Formula & System & Theory & Remark & Reaction energy of the ligand's uptake [eV] \\
\hline
fluorinated monoclinic HfO2(-111), with 18.3 F per nm² & reaction Hf* + F* + CH4(g) → Hf(CH3)* + HF(g) at a top Hf atom (originally bonded to already come out onto the surface, 6.3 Å from its site, and has 6 F), in a rebuilt form of the surface, 1.31 nm² cell & HSE06-D3(BJ)//r2SCAN+rVV10 & not checked against measurements; the surface has many rebuilt forms, and lower ones may exist; the surface is metastable, as it has a lower form & 2.25 \\
fluorinated α-Al2O3(0001), with 15.3 F per nm² & reaction Al* + F* + H2O(g) → Al(OH)* + HF(g) at a top Al atom (originally bonded to 3 O and 3 F), 1.37 nm² cell & r2SCAN+rVV10 & not checked against measurements & 0.29 \\